First-principles data

We ran PBEsol+D3 on Cs2Mg2SbBi (space group P4mm) and found that its hole effective mass (harmonic mean over directions) is 0.445 m_e.